Compound	Symmetry	Theory	⟨q_Bader⟩(Ga) [e]	⟨q_Bader⟩(S) [e]	⟨q_Bader⟩(O) [e]	⟨q_Bader⟩(F) [e]
Ga(SO₄)F	#2	DFT (r2SCAN)	2.19	4.14	-1.40	-0.75